CdHgSe2 (P3m1), (11-20) surface, 8.8 Å film | GGA-PBE | avg. NN distance r_NN 2.637 Å | extent of the slab's atomic coordinates along the surface normal 7.022 Å | minimum interatomic distance 2.608 Å
ZrTiN₂O (Cc) | GGA-PBEsol (remark: doubtful: it includes the strain energy of another functional's geometry) | formation energy per atom -2.09 eV/atom
GeSi3C3Sn (P3m1), under -1.5% of biaxial strain in the (0001) plane (on the ordered crystal's own axes) | GGA-PBEsol (remark: doubtful) | density of states within about 0.4 eV of the Fermi energy 0.186 states/eV per atom
Ge₂N₂O (110) surface (Cmc2₁), 4.9-Å-thick slab | PBE0@PBE | calculated minimum vertical band gap 4.311 eV
In₂NSb (112̄0) surface (R3m), 3.9-Å-thick slab | GGA-PBEsol | surface energy γ 0.25 J m-2
SnGeSi₄ (Imm2) | GGA-PBE | polycrystalline P-wave velocity 6.148 km s⁻¹ | speed of sound (shear waves, polycrystal) 3.707 km s⁻¹ | Θ_D (elastic) 427.1 K
beta-Ga2O3 (C2/m), (100) surface, 18.2 Å film | MACE-MPA-0+D3(BJ) (machine-learned potential) | surface energy γ 0.73 J m-2
Fe₂NiPt₅ (I4/mmm) | BLYP | density of states within about 0.4 eV of the Fermi energy 1.023 states/eV per atom | spin polarisation of the electronic states near the Fermi level -50.90 % | maximum local spin moment 3.100 Bohr magnetons
matlockite-type BiOBr, V_Br[0], 24 atoms/cell | r²SCAN+D3(BJ) (remark: doubtful: the moment doesn't fit the electron count, so bands are partly filled on this k-mesh) | total magnetization of the cell 0.777 Bohr magnetons | maximum local spin moment 0.052 Bohr magnetons
GeSiN2O (Cm), neutral Ge vacancy, 30-atom cell | HSE06@PBE | calculated widest gap in the density of states around E_F 2.599 eV | calculated energy of the lowest unoccupied state relative to the highest occupied state 0.776 eV | total magnetization of the cell 4 Bohr magnetons | maximum local spin moment 0.392 Bohr magnetons
ordered Hf₀.₅Ti₀.₅C (R3̄m), Hᵢ[0], 28-site supercell, all Δμ = 0 relative to the elemental phases | MACE-MPA-0 (machine-learned potential) | E_form 0.49 eV
NbNiAl₂ (100) surface (I4̄m2), 7.5-Å-thick slab | GGA-PBEsol | E_vac − E_F 4.06 eV
4H-ZnS (112̄0) surface, 9.6-Å-thick slab | RPBE | IP 6.14 eV; vs experimental value: ZnS (phase not stated): ionisation energy 7.5 eV (photothreshold)
InAlPAs (112̄0) surface (R3m), 12.2-Å-thick slab | GGA-PBEsol | avg. NN distance r_NN 2.437 Å | extent of the slab's atomic coordinates along the surface normal 11.21 Å | minimum interatomic distance 2.348 Å
wurtzite LiBr (101̄0) surface (P6₃mc), 14.3-Å-thick slab | GGA-PBE | electron affinity 2.12 eV
Fe₂PtNi (110) surface (Pmmm), 8.5-Å-thick slab | GGA-PBEsol | E_vac − E_F 5.12 eV
δ′-LiAl3 (Pm-3m), (111) surface, 7.0 Å film | PET-MAD-S 1.6 (machine-learned potential) | surface energy γ 0.82 J m-2
CuAu-type LiBi, Ge_Bi, substituted fraction x = 1/16 | GGA-PBEsol | density of states within about 0.4 eV of the Fermi energy 0.335 states/eV per atom
Ga2SbAs (P4mm), sheet, 3 layers | PBEsol+D3 (remark: doubtful) | E_vac − E_F 4.88 eV
TaNbS₂Te₂ (P6̄m2), V_Te[0], 24 atoms/cell | GGA-PBE (remark: doubtful) | density of states within about 0.4 eV of the Fermi energy 0.678 states/eV per atom
Sr4ZrTi3O12 (Im-3m) | SevenNet-0+D3(BJ) (machine-learned potential) | Hill shear modulus 98.87 GPa | Young's modulus (Voigt–Reuss–Hill average) 249.0 GPa | maximum zone-centre vibrational frequency of the computational cell 852.3 cm-1 | Hill-averaged Poisson ratio 0.259 | polycrystalline P-wave velocity 7.721 km s⁻¹ | speed of sound (shear waves, polycrystal) 4.402 km s⁻¹
ZnGePAs (R3m), Al substituting for Zn, 1 in 7 | LDA | substitution energy E_sub -0.63 eV
ZrTaS₂Se₂ (Pm) | rev-vdW-DF2 | density of states within about 0.2 eV of the Fermi energy 0.370 states/eV per atom
Sr8H8Br7Cl (P4mm), far pair | r²SCAN | binding energy E_b of the defect pair (negative for attraction) -0.007 eV